First-principles data

With DFT-PBEsol, we obtain for carbon dioxide (CO2) (P3_121) (at 4 GPa) a ΔH relative to P41212 of 72.01 meV atom⁻¹.